DFT results

Al₂Ga₂N₃As in R3m
functional: MACE-MPA-0 (machine-learned potential)
C44: 44.94 GPa

ZnMgSe₂ in P-4m2, biaxial ε∥ = -0.5%, (100) plane
functional: PBE
volume: 25.1 Å^3/atom